First-principles data

V_O near the interface of orthorhombic Hf0.5Zr0.5O2 with its (100) face on amorphous SiO2, d = 5.9 Å from interface 1, in the o-Hf0.5Zr0.5O2 region; HSE06 (remark: one site in one model; this method missed its lab check); CTL (+2/+1) relative to the o-Hf0.5Zr0.5O2 VBM 3.64 eV; CTL (+1/0) relative to the o-Hf0.5Zr0.5O2 VBM 4.08 eV; CTL (0/-1) relative to the o-Hf0.5Zr0.5O2 VBM 5.06 eV; CTL (-1/-2) relative to the o-Hf0.5Zr0.5O2 VBM 5.14 eV
(V_O + N) near the interface of amorphous Al2O3 with overlying orthorhombic Hf0.5Zr0.5O2(100), in the amorphous Al2O3, 0.7 Å away from interface 1; r2SCAN (remark: one site in one model; a metastable level in HSE06; the defect moves or rebonds away from this site; includes a wider rearrangement of the stack; the same calculation in HSE06 missed its lab check); CTL (+1/0) relative to the o-Hf0.5Zr0.5O2 VBM 2.00 eV